Compound & Case & Method & Remark & Shortest N(adsorbate)-Pt(surface) bond length [Å] & Shortest N(adsorbate)-O(surface) bond length [Å] \\
\hline
atomic N adsorbed on Pt(111), with a quarter layer of O in fcc hollows (2×2) & coverage of 0.94 nm⁻² & r²SCAN+rVV10 & the program warned about an electronic state; a lower site may have been missed; at best metastable, as a reacted form is lower in r2SCAN+rVV10; a bond of the surface opens & 2.04 & 1.24 \\